When the reaction [C6H6N]* + MoO2Cl2 → Cl* + [C6H6N]MoO2Cl at a full inhibitor layer of aniline (bound by aniline → C6H6N* + ½ H2; 3.9 per nm²) on Mo(110) + (2×1)-O(3-fold hollow) at θ = 1/2 (supercell area 1.82 nm², p_gas = 10 Pa) is calculated with transition-state theory on optB88-vdW//r2SCAN+rVV10 (remark: not checked against measurements; from a constrained structure, not a true saddle; with estimated vibrations), the log₁₀ of the net reaction rate per surface site (s⁻¹) at 250 °C, side reactions ignored is -11.2, the log₁₀ of the net reaction rate per surface site (s⁻¹) at 400 °C, side reactions ignored is -9.0 and the log₁₀ of the net reaction rate per surface site (s⁻¹) at 550 °C, side reactions ignored is -7.6.

We ran transition-state theory on rev-vdW-DF2//r2SCAN+rVV10 on the reaction MoF6 → MoF5* + F* on NH-terminated TiN(111) (a full NH monolayer on the sites of the next N layer) (supercell area 0.93 nm², p_gas = 10 Pa) (remark: this method missed its lab check on sticking probabilities; a structure isn't fully relaxed; crowded by its periodic images; the adsorbed molecule is an ion; the product can fall back, so it assumes a further step that takes 1 s) and found that its log₁₀ of the net reaction rate per surface site (s⁻¹) at 150 °C, side reactions ignored is -9.3, its log₁₀ of the net reaction rate per surface site (s⁻¹) at 250 °C, side reactions ignored is -7.6, its log₁₀ of the net reaction rate per surface site (s⁻¹) at 350 °C, side reactions ignored is -6.4 and its log₁₀ of the net reaction rate per surface site (s⁻¹) at 450 °C, side reactions ignored is -5.9.

We ran RPBE//r2SCAN+rVV10 on H2 adsorbed on a full inhibitor layer of CF3COOH (bound by CF3COOH → C2OF3* + O* + ½ H2; 3.4 per nm²) on clean (110) facet of W (1.48 nm² periodic slab model) (remark: r2SCAN+rVV10 missed its lab check on layers' densities and losses) and found that its energy change on adsorption of the intact molecule (negative if bound) is 0.27 eV.

When the reaction N-H* + CCTBA → N-Co2(CO)6(C6H10·H)* (with further changes of bonds; CCTBA = dicobalt hexacarbonyl tert-butylacetylene) on amorphous Si3N4 surface with 4.3 NH2 nm⁻² and 4.3 NH nm⁻² (supercell area 1.16 nm², p_gas = 10 Pa) is calculated with transition-state theory on ωB97M-V//r2SCAN+rVV10 (remark: r2SCAN+rVV10 missed its lab check on sticking probabilities; a higher saddle may lie on the way; a lower path may exist; a lower, reacted state exists; its edge-sharing tetrahedra may be unusually reactive; its electronic state is in doubt; one patch of a glass that a learned potential made; the slab has a lower form; with estimated vibrations), the log10 of the rate constant from the adsorbed state in s⁻¹ at 250 °C is -6.8.